optB86b-vdW on r²SCAN geometries run on TiAlN2 (space group I41/amd), Pd atom occupying an Al lattice site, chemically ordered alloy (remark: not checked against measurements) finished: solution energy (against bulk Pd and bulk Al) = 4.74 eV
r2SCAN meta-GGA run on Mo3Al (space group Pm-3n), V_Al–Ar complex, 12 Mo neighboring Ar, counting the cost of forming the Al vacancy, chemical potentials from gas-phase Ar and elemental Al (remark: not checked against measurements) finished: solution energy (without zero-point energy) = 10.31 eV, solution energy (with zero-point energy) = 10.33 eV
PBE0-D3(BJ) on r²SCAN+rVV10 geometries run on amorphous GeSe2, one Cl2 molecule, at one cell's lowest site, centred 3.47 Å from the nearest atom of the undisturbed glass, closest contact Cl to Se 2.85 Å (remark: not checked against measurements; a learned potential made the glass; for the intact gas, which may also react with the glass) finished: solution energy (from the free gas, negative if bound) = -0.57 eV
optB86b-vdW on r²SCAN geometries run on TaN (space group P-62m), Hf atom occupying a Ta lattice site, most favorable crystallographically distinct site (remark: not checked against measurements; may not be converged with the cell's size) finished: solution energy (against bulk Hf and bulk Ta) = -1.43 eV
optB86b-vdW on r²SCAN geometries run on MoC (space group P-6m2), Be on C's site (remark: not checked against measurements) finished: solution energy (against bulk Be and diamond) = 3.06 eV
PBE0-D3(BJ) on r²SCAN+rVV10 geometries run on borosilicate glass with four B to 15 Si (modelled as Si30B8O72), one HF molecule, at one cell's lowest site, centred 2.69 Å from the nearest atom of the undisturbed glass, closest contact H to O 1.75 Å (remark: not checked against measurements; the glass is a bond-switching model) finished: solution energy (from the free gas, negative if bound) = -0.42 eV
r2SCAN meta-GGA run on CoSi2 (space group Fm-3m), Ir atom occupying a Si lattice site, rich limits from the elemental reference phases or the onset of spontaneous vacancy formation, neglecting secondary compound phases (remark: not checked against measurements) finished: solution energy (Co-rich, Ir from bulk Ir) = 0.12 eV, solution energy (Si-rich, Ir from bulk Ir) = 0.74 eV
PBEsol on r²SCAN geometries run on PtAl2 (space group Fm-3m), Be atom occupying a Pt lattice site (remark: not checked against measurements) finished: solution energy (against bulk Be and bulk Pt) = 2.71 eV
RPBE on r²SCAN geometries run on Ni3Si (space group Pm-3m), In atom occupying a Si lattice site, rich limits from the elemental reference phases or the onset of spontaneous vacancy formation, neglecting secondary compound phases (remark: not checked against measurements) finished: solution energy (Ni-rich, In from bulk In) = 0.25 eV, solution energy (Si-rich, In from bulk In) = 1.96 eV
PBEsol on rescaled r²SCAN geometries run on WSi2 (space group I4/mmm), V_W–N complex, N neighboring 4 Si, incl. W vacancy formation, μ_N from NH3 with H2 as product, μ_W from pure W (remark: not checked against measurements; vacancy energies converge slowly with the cell's size in this crystal) finished: solution energy (without zero-point energy) = 4.80 eV, solution energy (with zero-point energy from r2SCAN) = 4.40 eV
RPBE on r²SCAN geometries run on MoN (space group Pnma), Re atom occupying a Mo lattice site (remark: not checked against measurements; the perfect host can distort, which makes this less sure) finished: solution energy (against bulk Re and bulk Mo) = 1.33 eV
r²SCAN+rVV10 run on amorphous CaMgSi2O6, one H2 molecule, at one cell's lowest site, centred 2.62 Å from the nearest atom of the undisturbed glass, closest contact H to O 2.38 Å (remark: not checked against measurements; a learned potential made the glass) finished: solution energy (from the free gas, negative if bound) = -0.08 eV, zero-point correction to the solution energy = 0.11 eV
RPBE on r²SCAN geometries run on Mo2N (space group I41/amd), Na atom occupying a Mo lattice site (remark: not checked against measurements; the host's order may not be its lowest; the perfect host can distort, which makes this less sure; may not be converged with the cell's size) finished: solution energy (against bulk Na and bulk Mo) = 0.37 eV